- Pd4AuZn5 (P4/mmm), (110) surface, 4.1 Å film: PBEsol work function φ 4.7 eV
- ScPt2Zn (I-4m2), (100) surface, 3.8 Å film: HSE06 density of states within about 0.2 eV of the Fermi energy 0.304 states/eV per atom
- PdNiZn5 (P4/mmm, tetragonal): r2SCAN density of states within about 0.4 eV of the Fermi energy 0.331 states/eV per atom
- Sn4Si9C (Cm, monoclinic): PET-OMat-S (machine-learned potential) bulk modulus B 67 GPa